Sn₃Si₅C₂Ge₆ in No. 1, neutral H interstitial (Hᵢ), 32-atom cell by rev-vdW-DF2 -> computed E_LUMO − E_HOMO 0.000 eV